Fe$_{3}$Pd$_{13}$ (Amm2), neutral Pd monovacancy (site 5 of 7), supercell of 32 atoms, under palladium-rich conditions by HSE06 (remark: doubtful: it includes the strain energy of another functional's geometry) → defect formation energy 1.50 eV
HfZrMoRh (P4mm), neutral Hf vacancy, 32-atom cell, from the pure elements by r2SCAN+SOC (remark: doubtful: it includes the strain energy of another functional's geometry) → defect formation energy 4.45 eV
HfTiP (P31m), neutral P monovacancy (next to 6 Hf and 3 Ti), supercell size: 27 atoms, reference: pure elements by r2SCAN → defect formation energy 4.76 eV
Ti$_{3}$Ag$_{3}$S$_{8}$ (R$\bar{3}$m), neutral S monovacancy (next to 1 Ag and 3 Ti), supercell size: 28 atoms, reference: pure elements by r2SCAN → defect formation energy 2.86 eV
Y$_{4}$Ir$_{4}$Ga (C2/m), neutral Ga antisite on the Ir site (10-fold site), supercell size: 27 atoms, reference: pure elements by optB88-vdW (remark: doubtful: it includes the strain energy of another functional's geometry) → defect formation energy 0.90 eV
Sr$_{4}$Au$_{3}$Bi (I4/mmm), neutral Au monovacancy (8-fold site), supercell size: 32 atoms, reference: pure elements by r2SCAN → defect formation energy 1.41 eV
KNa$_{2}$NiO$_{2}$ (I4/mmm), neutral Ni monovacancy, supercell size: 30 atoms, reference: pure elements by LDA (remark: doubtful: it includes the strain energy of another functional's geometry) → defect formation energy 1.23 eV
YInGeS4 (P21), neutral In-on-Y antisite, 28-atom cell, from the pure elements by PET-MAD-S 1.6 (machine-learned potential) → defect formation energy 4.56 eV
ScPdZn$_{4}$ (F$\bar{4}$3m), neutral Pd antisite on the Sc site, supercell size: 24 atoms, reference: pure elements by PET-OMAD-S (machine-learned potential) → defect formation energy 0.65 eV
BaYCu2Ge2 (P-3m1), neutral O interstitial, 24-atom cell, from the pure elements by r2SCAN (remark: doubtful) → defect formation energy -3.63 eV
Ta$_{8}$Nb$_{5}$ (P$\bar{1}$), neutral Nb antisite on the Ta site (site 4 of 4), supercell of 26 atoms, under tantalum-rich conditions by HSE06 (remark: doubtful: it includes the strain energy of another functional's geometry) → defect formation energy 0.04 eV
MgSc2Pd4Sn (R-3m), neutral Sc-on-Pd antisite (next to 3 Mg, 6 Pd, 4 Sc and 1 Sn), 32-atom cell, from the pure elements by PBEsol → defect formation energy 1.81 eV
Cd$_{2}$ZnSeTe$_{2}$ (I$\bar{4}$m2), neutral Zn monovacancy, supercell size: 30 atoms, reference: pure elements by MACE-MPA-0 (machine-learned potential) → defect formation energy 1.43 eV
Sc$_{4}$MoAl$_{3}$ (I4/mmm), neutral Sc monovacancy, supercell size: 32 atoms, reference: pure elements by PBEsol → defect formation energy 2.94 eV
ZrTi3N2 (Amm2), neutral Ti-on-Zr antisite, 24-atom cell, from the pure elements by r2SCAN+D3(BJ)-ATM+SOC → defect formation energy -0.14 eV
GaAlAs$_{2}$ (P3m1), neutral Al monovacancy (site 3 of 3), supercell size: 36 atoms, reference: pure elements by optB88-vdW (remark: doubtful: it includes the strain energy of another functional's geometry) → defect formation energy 3.63 eV
Ga$_{3}$Al$_{4}$P$_{7}$ (R3), neutral P antisite on the Ga site, supercell size: 28 atoms, reference: pure elements by MACE-MPA-0 (machine-learned potential) → defect formation energy 2.38 eV
Mg2WPd9 (P4/mmm), neutral Pd-on-W antisite, 48-atom cell, from the pure elements by PET-OMAD-S (machine-learned potential) → defect formation energy 0.26 eV
NiCuAl (I4mm), neutral Cu monovacancy, supercell size: 27 atoms, reference: pure elements by r2SCAN → defect formation energy 0.95 eV
Cs$_{5}$KBi$_{2}$ (P$\bar{6}$m2), neutral Cs monovacancy (next to 4 Bi and 7 Cs), supercell size: 32 atoms, reference: pure elements by PET-OMAD-S (machine-learned potential) → defect formation energy 0.70 eV
Cs$_{2}$Li$_{2}$HfSe$_{4}$ (C222), neutral O interstitial defect, supercell size: 36 atoms, reference: pure elements by PBEsol → defect formation energy -1.57 eV
Mg2RhBiO6 (R3), neutral Mg interstitial, 40-atom cell, from the pure elements by optB86b-vdW (remark: doubtful: it includes the strain energy of another functional's geometry) → defect formation energy -3.45 eV
BaRh$_{2}$Zn$_{2}$ (I4/mmm), neutral Rh self-interstitial, supercell size: 25 atoms, reference: pure elements by optPBE-vdW (remark: doubtful: it includes the strain energy of another functional's geometry) → defect formation energy 1.76 eV
V$_{9}$S$_{8}$ (P1), neutral vanadium monovacancy (site 5 of 9), supercell of 34 atoms, under vanadium-rich conditions by LDA (remark: doubtful: it includes the strain energy of another functional's geometry) → defect formation energy 2.15 eV